First-principles data

ScGeSbO₆ (space group P4₂nm), tungsten substitutional on antimony by r2SCAN with HSE06 band edges => ZPL for capture of a valence-band hole (initial charge state 0) 2.81 eV, relaxation energy E_rel (hole capture, initial charge 0) 1.06 eV, mean energy of the phonons coupled to hole capture by a centre of charge 0 80 meV, lower limit of the Huang-Rhys parameter for hole capture at q = 0 13.3, classical barrier ΔEb for non-radiative hole capture in the 0 charge state 0.72 eV, free-to-bound emission peak (radiative hole capture, initial q = 0) 1.75 eV
Al4Sb3As (space group P-43m), As on Al's site by HSE06 => no-phonon line energy for electron trapping by the defect in charge state +1 0.75 eV, reorganisation energy λ for electron capture by a centre of charge +1 0.13 eV, mean phonon energy ħω for electron capture at q = +1 26 meV, Huang–Rhys factor (lower bound) for electron capture in the +1 charge state 5.1, classical barrier for nonradiative electron capture in the +1 charge state 0.75 eV, Eem (radiative e⁻ capture, initial charge +1) 0.62 eV